DFT results

Q: What does HSE06, on the structure from r2SCAN give for delta-lithium aluminate?
A: The electronic permittivity in HSE06 is 2.99.

Q: What does DFT-r2SCAN give for cubic Ti$_{16}$Co$_{13}$ (space group I$\bar{4}$3m)?
A: The formation energy is -0.15 eV per atom.

Task: estimate the DFT-r2SCAN result for orthorhombic hafnium monoboride (space group Cmcm).
Answer: net magnetic moment 0.00 μB per atom

Task: estimate the AMSET without the carriers' screening of phonons (r2SCAN's bands fitted to HSE06's, with spin-orbit coupling) result for orthorhombic TlCuHfS$_{3}$ (space group Cmcm) (temperature: 900, bands: hse06, carriers: electrons, doping: 19).
Answer: mobility of electrons at 900 K by AMSET 3 cm²/(V s), mobility of electrons at 900 K by AMSET along the second-best axis 1 cm²/(V s), share of polar phonons in the pure crystal's scattering of electrons at 900 K 97 %, rate at which polar phonons scatter electrons in the pure crystal at 900 K 638.5 per ps, mobility with 10¹⁹ electrons per cm³ at 900 K by AMSET 3 cm²/(V s) and conductivity with 10¹⁹ electrons per cm³ at 900 K by AMSET 5 S/cm

Task: estimate the DFT-r2SCAN result for orthorhombic LaBiO$_{4}$ (space group Cmc2$_{1}$).
Answer: volume 15.0 Å³ per atom

Task: estimate the DFT-r2SCAN result for tetragonal ZnGa$_{2}$GeAs$_{4}$ (space group I$\bar{4}$2m) (temperature: 300).
Answer: lattice thermal conductivity along c at 300 K by the Boltzmann equation in r2SCAN 25.28 W/(m K) and rise in the lattice thermal conductivity in r2SCAN at 300 K with one isotope of each element 2.7 %

Q: What does r2SCAN+rVV10 give for monoclinic Rb$_{3}$Ge$_{2}$Br$_{7}$ (space group P2$_{1}$/c)?
A: The density is 3.95 g/cm³, the energy above competing phases is -5 meV/atom and the cohesive energy is 3.08 eV/atom.

Task: estimate the r2SCAN, for the best-conducting or the mean polarisation result for monoclinic Mg$_{2}$HfZr$_{3}$N$_{6}$ (space group C2/m).
Answer: energy of the lowest plasmon for the best-conducting or the mean polarisation 1.90 eV

Task: estimate the Boltzmann equation in PET-OMat, on a structure that the potential relaxed and DFT didn't result for cubic GdRu$_{2}$Sb (space group Fm$\bar{3}$m) (temperature: 300).
Answer: mean width of the phonons, as a share of their frequency, at 300 K by the Boltzmann equation in a learned potential 0.67 %, share of the lattice thermal conductivity that is tunnelling between modes at 300 K by the Boltzmann equation in a learned potential 1.58 %, share of the heat-carrying phonons' scattering that is by four-phonon collisions at 300 K by the Boltzmann equation in a learned potential 11.1 % and free path beyond which half of the heat is carried at 300 K by the Boltzmann equation in a learned potential 18.1 nm

Q: What does DFT-r2SCAN give for the (2$\bar{1}$$\bar{1}$4) surface plane of trigonal Cu$_{2}$AsPS$_{2}$ (space group P3$_{1}$) (remark: may be polar)?
A: The surface energy is 0.54 J/m².

Q: What does DFT-r2SCAN give for trigonal BaMg$_{2}$Bi$_{2}$ (space group P$\bar{3}$m1)?
A: The electronic permittivity by r2SCAN is 10.53.

Task: estimate the r2SCAN+rVV10 result for the (010) surface plane of orthorhombic NbTe$_{3}$ (space group Cmcm).
Answer: surface energy 0.25 J/m²